Computed values

Calculations on NbMoSe3Te (P3m1) with rev-vdW-DF2 yield a volume of 22.4 Å³ per atom. Calculations on β-hafnium nitride chloride with MACE-MPA-0+D3(BJ) (machine-learned potential) yield a lowest optical phonon at the zone centre (negative if imaginary) of 101.0 cm⁻¹.